Simulation summary

Q: What does DFT-PBEsol give for AlGa2YN4 [Pm, no. 6] ((001) plane strained biaxially by +0.8%)?
A: The longest distance from Y to its first shell of neighbours is 2.288 Å and the strain normal to the (001) plane is -0.689 %.

Task: estimate the DFT-PBEsol result for YSc5N6 [C2/m, no. 12] (+3% [100] uniaxial strain).
Answer: longest distance from Y to its first shell of neighbours 2.397 Å and mean transverse strain -0.563 %

Task: estimate the DFT-PBE result for Al3YO6 [C2/m, no. 12] ((001) plane strained biaxially by +1.5%).
Answer: longest distance from Y to its first shell of neighbours 2.384 Å and strain normal to the (001) plane -1.013 %

Q: What does DFT-r2SCAN give for In2YN3 [C2/c, no. 15] ((001) plane strained biaxially by -3%)?
A: The longest distance from Y to its first shell of neighbours is 2.391 Å and the strain normal to the (001) plane is 1.623 %.

Q: What does DFT-PBE give for YSc2N3 [C2/m] (+1.5% biaxial strain in the (001) plane)?
A: The longest distance from Y to its first shell of neighbours is 2.401 Å and the strain normal to the (001) plane is -0.665 %.

Q: What does DFT-r2SCAN give for Sc2YLaO6 [Cm, no. 8] (+0.75% [100] uniaxial strain)?
A: The longest distance from Y to its first shell of neighbours is 2.439 Å and the mean transverse strain is -0.146 %.

Task: estimate the DFT-PBE result for AlSc2YN4 [C2/m, no. 12] ((100) plane strained biaxially by +2%).
Answer: longest distance from Y to its first shell of neighbours 2.376 Å and strain normal to the (100) plane -0.934 %

Task: estimate the DFT-PBE result for Sc4YN5 [C2/m, no. 12] ((010) plane strained biaxially by -3%).
Answer: longest distance from Y to its first shell of neighbours 2.342 Å and strain normal to the (010) plane 1.551 %

Task: estimate the DFT-PBEsol result for Re2YSiC [Cmcm, no. 63].
Answer: longest distance from Y to its first shell of neighbours 2.703 Å

Task: estimate the DFT-PBE result for Al2Sc2GaYN6 [C2, no. 5] (at 4 GPa).
Answer: longest distance from Y to its first shell of neighbours 2.344 Å and change in volume -2.322 %

Task: estimate the DFT-PBE result for Sn2GaY2As [Amm2, no. 38] (-1.6% [100] uniaxial strain).
Answer: longest distance from Y to its first shell of neighbours 3.443 Å and mean transverse strain 0.454 %

Task: estimate the DFT-PBE result for β-Y2Si2O7 [C2/m] (-0.8% biaxial strain in the (100) plane).
Answer: longest distance from Y to its first shell of neighbours 2.325 Å and strain normal to the (100) plane 0.663 %

Task: estimate the DFT-PBEsol result for Sc5InYN7 [Cm, no. 8] ((001) plane strained biaxially by -1%).
Answer: longest distance from Y to its first shell of neighbours 2.365 Å and strain normal to the (001) plane 0.616 %

Task: estimate the DFT-PBE result for ordered Y3Sc0.5Ga0.5N4 [C2/m, no. 12] (+1% [001] uniaxial strain).
Answer: longest distance from Y to its first shell of neighbours 2.488 Å and mean transverse strain -0.213 %

Task: estimate the DFT-PBE result for AlScYN3 [C2/m, no. 12] (at 6 GPa).
Answer: longest distance from Y to its first shell of neighbours 2.478 Å and change in volume -3.261 %

Task: estimate the DFT-PBEsol result for Y2Tl2S3O [Pm, no. 6] ((001) plane strained biaxially by -1%).
Answer: longest distance from Y to its first shell of neighbours 2.223 Å and strain normal to the (001) plane 0.802 %

Q: What does DFT-PBE give for yttrium fluoride (YF3) [Pnma, no. 62] ((001) plane strained biaxially by +1.5%)?
A: The longest distance from Y to its first shell of neighbours is 2.388 Å and the strain normal to the (001) plane is -3.259 %.

Task: estimate the DFT-PBE result for Ba2YCu5S6 [C2/m] (-0.75% biaxial strain in the (100) plane).
Answer: longest distance from Y to its first shell of neighbours 2.771 Å and strain normal to the (100) plane 0.702 %

Task: estimate the DFT-PBEsol result for YScGaN3 [Imm2] (-3% biaxial strain in the (001) plane).
Answer: longest distance from Y to its first shell of neighbours 2.386 Å and strain normal to the (001) plane 1.968 %

Q: What does DFT-r2SCAN give for InSc2YN4 [P2/m, no. 10] ((001) plane strained biaxially by +3.6%)?
A: The longest distance from Y to its first shell of neighbours is 2.425 Å and the strain normal to the (001) plane is -1.677 %.

Q: What does DFT-PBEsol give for Y3TaO7 [C2221]?
A: The longest distance from Y to its first shell of neighbours is 2.426 Å.

Q: What does DFT-PBE give for Ga4ScYN6 [Cm, no. 8] ((001) plane strained biaxially by -2.4%)?
A: The longest distance from Y to its first shell of neighbours is 2.330 Å and the strain normal to the (001) plane is 2.270 %.

Q: What does DFT-r2SCAN give for Sn2YKO6 [Amm2, no. 38] (at 2.5 GPa)?
A: The longest distance from Y to its first shell of neighbours is 2.425 Å and the change in volume is -1.634 %.

Task: estimate the DFT-PBEsol result for In2ScYN4 [P2/m, no. 10] (-0.5% [100] uniaxial strain).
Answer: longest distance from Y to its first shell of neighbours 2.338 Å and mean transverse strain 0.133 %